Calculated properties

## hexagonal BaFCl [P-6m2]
PBEsol results
remark: without LO-TO splitting
highest-frequency Γ mode without LO–TO splitting: 289 cm-1